Calculated properties

[r²SCAN] V6Cr6Ge3Si (No. 205): ΔE_f = -0.3 eV/atom
[r2SCAN, for the best-conducting or the mean polarisation] intermetallic Ag3In8Ga (No. 89): lowest plasmon excitation energy (polarization-averaged or polarized along the best-conducting direction) = 10.91 eV
[r²SCAN] w-BN (P63mc): electronic contribution to the dielectric constant = 4.46, lowest optical phonon frequency at Γ = 487 cm^-1, top of the phonon spectrum at Γ with the LO–TO correction applied = 1300 cm^-1, average polar-mode frequency ⟨ω⟩ = 1044 cm^-1 [measured: BN (cubic, F-43m): electronic permittivity 4.5 (300 K)]
[r²SCAN] intermetallic Co7Ni8Ga (No. 123): volume = 11 Å³/atom
[r2SCAN+DMFT at 600 K with a fixed double counting] KMn4As3 (potassium manganese arsenide) (No. 123), double counting: fixed, bands: r2scan, kelvin: 600: relative change in ρ at one-tenth of the assumed scattering rate = 3 %, paramagnetic-state power factor at 600 K from dynamical mean-field theory = 0.0 μW/(cm K²), electronic thermal conductivity κ_e in the paramagnetic state at 600 K from DMFT = 2.1 W/m·K
[r²SCAN] PbCuOSe (No. 129): volume = 20 Å³/atom
[r²SCAN] intermetallic Cu9Au5 (No. 166), (0001) surface: surface energy = 1.0 J m-2
[derived from AMSET without the carriers' screening of phonons (r2SCAN's bands fitted to HSE06's, with spin-orbit coupling), and from the phonons' Boltzmann equation (r2SCAN)] BaGe2As2 (No. 105), temperature: 300: maximum p-type thermoelectric figure of merit at 300 K (calculated κ_L) = 0.07
[ensemble Monte Carlo (on r2SCAN's valleys corrected by HSE06)] Li2Cd3GeTe3SeS2 (No. 1), bands: hse06, direction: fastest, kelvin: 300, field: 100, length: 50: μ_e along the field (Monte Carlo) = 140 cm² V⁻¹ s⁻¹
[r²SCAN] Li3Pt4Ge (lithium platinum germanide) (No. 139): mass per unit volume = 14.03 g/cm³, energy relative to competing phases = 15 meV atom⁻¹, cohesive energy E_c = 4.56 eV/atom, density of states at the Fermi energy = 0.13 per eV per atom
[GGA-PBEsol] Sc3Pd2AuSiSb2 (Imm2): mass per unit volume = 7.44 g/cm³, energy relative to competing phases = 55 meV atom⁻¹
[r2SCAN0] Lu4Be3O9 (lutetium beryllium oxide) (No. 14): net magnetic moment μ = 0.0 Bohr magnetons per atom
[revTPSS] intermetallic Sr2La (No. 129): net magnetic moment μ = 0.0 Bohr magnetons per atom
[HSE] ScInO3 (scandium indium oxide) (No. 148): calculated energy band gap = 4.9 eV
[rev-vdW-DF2] Ta4BTe4 (No. 55): mass per unit volume = 9.33 g/cm³, energy relative to competing phases = 16 meV atom⁻¹, density of states at the Fermi energy = 0.46 per eV per atom
[r²SCAN] In3SnO6 (indium tin oxide) (No. 148), (21-31) surface: surface energy = 0.6 J m-2